crystal  symmetry  theory  formation enthalpy [eV/atom]
orthorhombic BaHgO$_2$  Pnnm, orthorhombic  HSEsol  -1.62
Mn2NbN2H  P6_3/mmc  PBE  -0.38
trigonal Br$_2$CY$_2$  P3m1, trigonal  r²SCAN+rVV10  -1.53
rhombohedral Ca$_2$Lu$_3$P$_4$  R-3m, rhombohedral  r²SCAN+rVV10  -1.52
tetragonal AsTeU  I4/mmm, tetragonal  PBE  -0.69
Cs2TeBr6  P-3m1  r²SCAN+rVV10  -1.23
orthorhombic Cs$_2$MnSnTe$_4$  Fddd, orthorhombic  r²SCAN+rVV10  -0.82
cubic Be$_4$MnV  F-43m, cubic  PBE  -0.31